Computed values

At the HSE06 ΔSCF on r2SCAN+rVV10 geometries level, a Hf atom (in HfI4; bonded to 4 I, and to O of the surface) of reacted HfI4 (inserted into a surface Si-O bond) on dried amorphous SiO2, with strained, exposed Si and 1.4 free OH per nm² (coverage 0.69 per nm²) (remark: not checked against measurements; one small patch, and a learned potential made the glass; the surface is metastable, as it has a lower form; other products may be lower; less sure for a transition metal in a compound) shows a Hf 4f7/2 BE shift from Hf with 4 bonded I neighbors in HfI₄ vapor of -0.56 eV. According to ωB97M-V//ωB97X-D3(BJ), dissociative electron attachment to gas-phase MnOBr yielding O⁻ and MnBr (remark: not checked against measurements; spin-contaminated) has a thermochemical onset at 0 K of 2.57 eV. According to r2SCAN ΔSCF on r2SCAN+rVV10 geometries, a C atom (bonded to 3 H and C) of intact adsorbed EtOH on OH-terminated amorphous InGaZnO₄ (6.9 OH nm⁻²) (coverage 0.86 × 10¹⁴ cm⁻²) (remark: not checked against measurements; one small patch, and a learned potential made the glass; the surface is metastable, as it has a lower form) has a core-level C 1s binding-energy shift (relative to C bonded to 3 H and C in gaseous EtOH) of -0.85 eV, an initial-state part of the C 1s shift (relative to C bonded to 3 H and C in gaseous EtOH) of 0.45 eV and a final-state (screening) part of the C 1s shift (relative to C bonded to 3 H and C in gaseous EtOH) of -1.30 eV. According to transition-state theory on optB88-vdW//r2SCAN+rVV10, the reaction O-H* + Hf(OtBu)4 → O-Hf(OtBu)3* + tBuOH (Hf(OtBu)4 = tetrakis(tert-butoxo)hafnium) at a full inhibitor layer of aniline (bound by aniline + OH* → C6H6N* + H2O; 4.2 per nm²) on amorphous HfO₂ surface with an OH density of 6.7 nm⁻² (10 Pa gas pressure, 1.19 nm² cell) (remark: not checked against measurements; a surface atom is drawn up, over an unknown barrier; an unconfirmed saddle; crowded by its periodic images; one patch of a glass that a learned potential made; with estimated vibrations) has an Arrhenius activation energy referenced to the adsorbed state at 250 °C of 2.17 eV and a log10 of the first-order rate constant for reaction of the adsorbed species, in s⁻¹, at 250 °C of -12.1. At the LAK on r2SCAN geometries level, an O atom (bonded to 2 In and 2 Ga at 1.89 to 2.57 Å) in amorphous indium gallium zinc oxide with an atomic ratio of In:Ga:Zn = 2:2:1 (defect-free quenched configuration #2) (remark: such values missed their lab check; a learned potential made the glass) shows a NQCC C_Q for ¹⁷O of -2.86 MHz. At the PBE0-D3(BJ)//ωB97X-D3(BJ) level, gaseous AsCl2 (name: arsenic dichloride) (remark: not checked against measurements) shows a vertical IP of 8.79 eV, an adiabatic ionisation potential (AIP) of 8.67 eV and a vertical EA of 1.45 eV. At the DFT (r2SCAN) level, an In atom (bonded to 5 O at 2.05 to 2.22 Å) in amorphous indium gallium zinc oxide with an atomic ratio of In:Ga:Zn = 5:1:3 (defect-free quenched configuration #4) (remark: such values missed their lab check, which had only other elements; a learned potential made the glass) shows a ¹¹⁵In C_Q of 174 MHz and an asymmetry η_Q of the quadrupole coupling tensor of 0.88. According to rev-vdW-DF2, the surface reaction CH₃NCCH₂(ads) → CH₃NCCH(ads) + H(ads) on ScSi(010) with mixed Sc/Si termination (c < a < b) has a TS C···H distance (bond cleavage) of 1.86 Å, an abs(ν_imag) at the TS, rigid slab of 713 cm^-1, a net Bader charge on the adsorbate in the activated complex of -2.41 e and a ΔE_ZPE‡ for the forward reaction of -0.17 eV. At the B3LYP-D4/C-PCM level, the third transition state in the aqueous oxidation of the Ge-Si bond of Ge(SiH3)2F-SiH3 (a cluster model of SiGe) by HO2⁻ (3 further explicit waters, etchant at 1 mol/L, multistep oxidation; at this point: Ge-O forms and O-O breaks) shows a Ge–Si distance to the leaving group of 4.696 Å, a modulus of the imaginary frequency ω_i of 406 cm^-1, an incipient Ge–O bond length of 2.663 Å and a bond angle between the attacking and departing groups of 25 degrees. At the hybrid DFT (HSE06) level, the NH-decorated oxygen vacancy close to the a-SiO₂/a-InGaZnO₄ interface in model 2 (in the amorphous InGaZnO₄, 3.2 Å away from interface 1) (remark: one site in one model; the passivant doesn't stay bonded at the defect; includes a wider rearrangement of the stack; not checked against measurements) shows a NH binding energy (positive = bound) vs. the free radical, charge state +1 before and after of 4.07 eV. At the one-shot HSE06 on r2SCAN+rVV10 orbitals and geometries level, a free-standing (2̄01) nanosheet of β-Ga₂O₃ (C2/m) containing 6 layers of cations (indexed using lattice parameters 12.2, 3.0 and 5.8 Å, 2×1 simulation cell, 4 H₂O per 45 Å² added to each of the two surfaces) (remark: the same calculation in r2SCAN+rVV10 missed its lab check) shows a γ_surf (mean of both faces, relative to the crystal and free H2O at 0 K) of -0.60 J m-2 and a reaction energy per H₂O taken up by the bare film (negative if exothermic) of -1.082 eV. At the HISS level, Au_Si–Fᵢ in elemental silicon (M_tot = 0 μ_B at q = +2, M_tot = 1 μ_B at q = +1) (remark: it has rearranged away from the named sites; such values missed their lab check) shows a vertical emission energy for radiative capture of an electron by the defect in charge state +2 of 1.07 eV, a vertical photoionisation energy for electron release from charge state +1 of 1.32 eV, a classical (Franck-Condon) emission energy for radiative hole capture at charge +1 of 0.10 eV and a vertical hole photoionization energy of the defect in charge state +2 of 0.35 eV. According to harmonic transition-state theory on rev-vdW-DF2, the reaction Rh(acac)(CO)2* + O* → Rh(acac)(CO)* + CO2* on Rh(111) precovered with 7.6 O per nm² (1.57 nm² cell, acac: acetylacetonate) (remark: this method missed its lab check on clean surfaces' barriers; the layer rearranges into a higher form than its reference, and a lower one may exist; the search may have missed a lower arrangement of the layer; the barrier may be too low, as DFT didn't follow the whole path; DFT didn't follow the whole path; may be too fast, as any rise to the separated fragments isn't counted) has a log₁₀(k_1/s⁻¹), forward step, per site with θ = 1 for each adsorbed reactant, T = 200 °C of 3.6, a log₁₀(k_1/s⁻¹), forward step, per site with θ = 1 for each adsorbed reactant, T = 300 °C of 5.4 and a log₁₀(k_1/s⁻¹), forward step, per site with θ = 1 for each adsorbed reactant, T = 400 °C of 6.6. At the RPBE level, a pseudomorphic Co overlayer on Ru(0001) at 1 ML coverage (remark: the added element's arrangement is assumed) shows a WF of 4.39 eV. At the ωB97M-V/SMD//B3LYP-D4 level, the aqueous cleavage of the Ge-O bond of GeH2(GeH3)-OH (a cluster model of germanium) by F⁻ (associative pathway, 3 additional explicit waters, etchant concentration 1 mol/L) (remark: this method missed its lab check; rough, as its top isn't a saddle) shows a free energy of activation ΔG_act (25 °C, max. rise from reactants or any prior minimum) of 79.5 kJ/mol, a log10 k (Eyring, per bond, k in s⁻¹, 25 °C, 1 M etchant) of -1.1 and a decimal logarithm of the second-order Eyring rate coefficient per bond in dm³ mol⁻¹ s⁻¹ at 25 °C and infinite dilution of -1.1. At the r2SCAN+rVV10 level, 6-atom tungsten cluster on the (111) surface of copper (non-reacted adsorption configuration) (remark: this method missed its lab check; a larger cell may hold a lower, longer shape; rests on an intact structure that is metastable against reacting with the surface) shows an energy of the heaped or upright form less the flat-lying form of -0.52 eV. According to r2SCAN + T-matrix and Boltzmann transport, the Hᵢ defect in 4H-carborundum (4H polytype, -1 charge state, defect concentration 1×10²⁰ cm⁻³, free-carrier scattering neglected, directionally averaged) (remark: this method missed its lab check on dopants that give free carriers; the defect's scattering is probably a little low) has a phononic thermal conductivity k_ph at 200 K of 505 W/(m K), a phononic thermal conductivity k_ph at 400 K of 187 W/(m K) and a phononic thermal conductivity k_ph at 600 K of 119 W/(m K). At the HISS level, the Se_O defect in sapphire (aluminum(III) oxide) (M_tot = 1 μ_B at q = +1, M_tot = 0 μ_B at q = 0) (remark: one charge is never the lowest (negative U); such values missed their lab check) shows a full width at half maximum of the emission band at 0 K for electron capture at charge +1 of 0.75 eV and an emission linewidth at 0 K for hole capture by the 0 charge state of 0.71 eV. According to ωB97X-D3(BJ), gaseous ZrFCl3⁺ (doublet, cation of: trichlorofluorozirconium) has a widest Cl–Zr–F angle of 117 degrees. At the scalar-relativistic r2SCAN level, an isolated system of one neutral zinc atom and one neutral thallium atom (energetically most favorable electronic state identified) shows an E_HOMO at R = 0.35 Å of -3.61 eV, an E_HOMO at R = 0.4 Å of -4.09 eV, an E_HOMO at R = 0.45 Å of -4.05 eV, an E_HOMO at R = 0.5 Å of -3.89 eV, an E_HOMO at R = 0.6 Å of -4.13 eV and an E_HOMO at R = 0.7 Å of -4.72 eV. According to LAK on r2SCAN geometries, a Ga atom (bonded to 5 O; to 4 O without the defect; 3.79 Å from the defect) at an O vacancy holding one H (charge -1; as H on metal; the missing O was bonded to 1 In and 2 Ga; nearest metals In at 1.5 Å, Ga at 1.7 Å, Ga at 2.7 Å, Ga at 3.5 Å and In at 3.7 Å) in amorphous oxide of In and Ga in the atomic ratio 1:1 (remark: such values missed their lab check; a learned potential made the glass; metals trap two of the electrons, and in HSE06 such forms are almost never as stable as charge +1) has a ⁷¹Ga quadrupole coupling constant (C_Q) of -10.0 MHz. According to DFT (r2SCAN), interstitial hydrogen near the Si₄O₅N₂/Si(001) heterointerface (1.3 Å deep in the Si from interface 1, bonds to 1 Si at charge +1 vs. 1 Si at charge -1) (remark: one site in one model; shallow levels aren't counted; includes a wider rearrangement of the stack; its depth differs with its charge) has a q(E_F = E_VBM), Si of 1 e and an equilibrium defect charge for the Fermi level at E_C of Si of -1 e. According to ωB97M-V//ωB97X-D3(BJ), the pre-reactive complex in the gas-phase reaction of Si(OCH₃)₃(CH₂CH₂CH₃) with Si(O)(OSiH₃)₃ to give Si(OCH₂)(OCH₃)₂(CH₂CH₂CH₃) and Si(OH)(OSiH₃)₃ (doublet; second reactant: a molecular model of a non-bridging oxygen, which is an Si-O radical; surface modeled: silica) (remark: not checked against measurements) has a ΔH(298 K) relative to separated reactants of -52.8 kJ/mol. At the scalar-relativistic MP2 level, an isolated system of one neutral strontium atom and one neutral tin atom (lowest-energy electronic solution found, classical scattering integral over the repulsive part of the pair potential, energy as E_CM) (remark: not checked against measurements) shows a momentum-transfer cross section at 100 eV of 5.40 Å², a momentum-transfer cross section at 300 eV of 3.31 Å², a momentum-transfer cross section at 1000 eV of 1.83 Å² and a momentum-transfer cross section at 3000 eV of 0.967 Å².